{"formula": "rutile titania", "sg": "P4_2/mnm, No. 136", "case": "substitutional Os on the Ti site, charge +2, spin 1, about C2h symmetry, nucleus: Ti with 6 O at 1.92 to 2.01 Å, 3.6 Å from the atom with the most spin, mean of 2 alike", "xc": "r²SCAN on HSE06 geometries", "∫(ρ↑ − ρ↓) dV over the atom's Voronoi cell [electrons]": 0.013}
{"formula": "ordered Hf0.5Zr0.5O2", "sg": "Pc, No. 7", "case": "H interstitial defect paired with substitutional Y on the Zr site, polar orthorhombic phase, Hf and Zr in alternate (001) planes, charge -1, spin 1/2, about C1 symmetry, nucleus: O with 2 Hf at 2.13 to 2.28 Å and 2 Zr at 2.14 to 2.21 Å, 2.21 Å from the atom with the most spin", "xc": "r²SCAN on HSE06 geometries", "remark": "this charge is never the stable one", "∫(ρ↑ − ρ↓) dV over the atom's Voronoi cell [electrons]": 0.051}
{"formula": "hexagonal La2O3", "sg": "P-3m1", "case": "vanadium (V, which isn't a vacancy) on La's site, charge 0, spin 1, about C3v symmetry, nucleus: La with 7 O at 2.36 to 2.75 Å, 3.93 Å from the atom with the most spin, mean of 6 alike", "xc": "r²SCAN on HSE06 geometries", "∫(ρ↑ − ρ↓) dV over the atom's Voronoi cell [electrons]": 0.003}
{"formula": "rutile stannic oxide", "sg": "P4_2/mnm, No. 136", "case": "substitutional Zn on the Sn site, charge +2, spin 2, about C2v symmetry, nucleus: Sn with 6 O at 2.01 to 2.16 Å, 2.16 Å from the atom with the most spin, mean of 2 alike", "xc": "DD-PBE0 on HSE06 geometries", "remark": "a lower, rearranged state exists", "∫(ρ↑ − ρ↓) dV over the atom's Voronoi cell [electrons]": -0.006}